DFT results

| Formula | Space group | System | Functional | Remark | Result |
|---|---|---|---|---|---|
| Cd3Zn2S4Te | Imm2 | - | TM | - | calculated widest DOS gap near the Fermi level E<sub>F</sub> 0.537 eV; calculated ε(lowest unoccupied) − ε(highest occupied) 0.537 eV |
| Sn<sub>2</sub>NbBa<sub>3</sub>O<sub>9</sub> | P-3m1, #164 | - | PBEsol | doubtful: the cell and its end members may not have kept one structure | enthalpy of mixing ΔH<sub>mix</sub> from the Pm-3m end members BaSnO<sub>3</sub> and BaNbO<sub>3</sub> 32.23 meV/atom |
| CaPdPtGe2 | P4/nmm | (100) surface, 8.6 Å film | HSE06 | - | calculated energy gap 0.00 eV |
| L12 Pd<sub>3</sub>Pu | Pm-3m, #221 | (111) facet, 7.0 Å film | r2SCAN | - | E<sub>surf</sub> 1.66 J/m^2 |
| Hg<sub>2</sub>SeS | P2<sub>1</sub>/m, #11 | - | DSH | - | calculated energy gap 2.21 eV |
| La4Ag3Cu | P4/mmm | (110) surface, 13.1 Å film | vdW-DF-C09 | - | vacuum work function 2.23 eV |
| Zr<sub>4</sub>Hf<sub>3</sub>N<sub>7</sub> | R3, #146 | - | LDA | - | electronic density of states near the Fermi level (within about 0.4 eV) 0.332 states/eV per atom |
| RuLaCa<sub>2</sub>O<sub>6</sub> | R-3, #148 | Ir atom occupying a Ru lattice site (Ir<sub>Ru</sub>), 1 in 4 | PBEsol | doubtful: the moment doesn't fit the electron count, so bands are partly filled on this k-mesh | power reflection coefficient at 589 nm 26.80 %; refractive index n (λ = 589 nm) 2.941; optical constant k at λ = 589 nm 0.734; refractive index n (λ = 193 nm) 2.302; optical constant k at λ = 193 nm 1.298 |
| ZnCd<sub>3</sub>STe<sub>3</sub> | R3m, #160 | neutral Te interstitial (Te<sub>i</sub>), 32-atom cell, from the pure elements | r2SCAN | - | defect formation enthalpy ΔH<sub>f</sub> 1.68 eV |
| Au<sub>2</sub>SrSiSe<sub>4</sub> | I222, #23 | (100) facet, 16.4 Å film | r²SCAN+D4 | - | E<sub>vac</sub> − E<sub>CBM</sub> 3.83 eV |
| CoGe<sub>2</sub> | C2/m, #12 | (100) facet, 14.4 Å film | r2SCAN | - | mean NN distance 2.391 Å; z<sub>max</sub> − z<sub>min</sub> of the slab's atomic positions 12.64 Å; smallest interatomic separation 2.337 Å |
| WP<sub>2</sub> | Cmc2<sub>1</sub>, #36 | Au atom occupying a W lattice site (Au<sub>W</sub>), 12.5% Au | r²SCAN+D3(BJ)-ATM+SOC | doubtful: the average over energy may be far from the value at the Fermi level itself, and can even change the other way | electronic density of states near the Fermi level (within about 0.4 eV) 0.250 states/eV per atom |